Computed values

| Crystal | Case | Theory | Remark | Result |
|---|---|---|---|---|
| low-density a-InGaZnO4 (ρ = 5.24 g/cm³) | O atom (bonded to 3 In at 2.02 to 2.10 Å), pristine, quenched model 4 | LAK on r²SCAN geometries | such values missed their lab check; a learned potential made the glass | quadrupole coupling C_Q of ¹⁷O 4.05 MHz |
| H-covered Si(001)-2×1 doped with a single Sn atom at the first atom's dimer-partner site | reaction H* + H* → H2(g) (recombinative desorption) at neighbouring atoms of two dimers in one row (Si-H and Si-H), in-plane supercell area 2.36 nm² | transition-state theory on r²SCAN+rVV10 | this method missed its lab check on barriers | log10 of the rate constant of crossing the barrier in s⁻¹ (400 °C) -3.2; log10 of the rate constant of crossing the barrier in s⁻¹ (600 °C) 0.8; log10 of the rate constant of crossing the barrier in s⁻¹ (800 °C) 3.3; log10 of the rate constant of crossing the barrier in s⁻¹ (1000 °C) 5.0 |
| the transition state of the gas-phase reaction SiCl(CH3)3 + B(OH)(OSiH3)2 → Si(CH3)3(OB(OSiH3)2) + HCl | singlet path; second reactant: a molecular model of boron's hydroxyl; surface modeled: silica | ωB97X-D3(BJ) | - | magnitude of the imaginary frequency 172 cm-1; total Hirshfeld charge on the first reactant's atoms -0.13 e |
| oxygen vacancy (V_O) close to the interface between amorphous HfO2 and amorphous InGaZn4O7 | 0.2 Å into the amorphous HfO2 from interface 1, total charge +1, reaction: H in the O vacancy → the vacancy + H on a nearby anion | HISS | one path at one site in one model; not checked against measurements | forward barrier 2.49 eV |
| the gas-phase reaction Mo(NtBu)2(Me-amd)2 + NH3 → Mo(NtBu)2(NH2)(Me-amd) + HMe-amd | Me-amd: N,N'-dimethylacetamidinato | r²SCAN-D4//ωB97M-V | not checked against measurements; the saddle lies below the separated products; the barrier from the reactants' complex may be much higher | activation enthalpy at 298 K (one step, from separated reactants) 10.6 kJ/mol |
| dissociation of adsorbed SiH2Br into adsorbed SiH2 and adsorbed Br on the Si-terminated (021) surface of C49-TiSi2 (indexed with a < c < b) | - | rev-vdW-DF2 | - | Si-Br distance in the transition state (breaking bond) 2.60 Å; magnitude of the transition state's imaginary frequency (rigid slab) 119 cm-1; net Bader charge on the adsorbate in the transition state -0.52 e; zero-point correction to the forward barrier -0.06 eV |
| amorphous Si2N2O | reaction Si-N + H2O → Si-OH + H-N of one molecule with one Si-N bond, at one 1.88 Å bond picked for a low transition state, with the attacked Si bonded to 4 N, and the leaving N to 3 Si at angles of 89° and 156° to the bond | r²SCAN+rVV10 | not checked against measurements; a learned potential made the glass | energy of the molecule beside the bond before it reacts (relative to the free gas and the empty glass) -0.09 eV |
| gas-phase dissociative ionization e⁻ + TiMeF → TiMe⁺ + F + 2 e⁻ | - | PBE0-D3(BJ)//ωB97X-D3(BJ) | not checked against measurements | thermochemical threshold energy at 0 K 12.67 eV |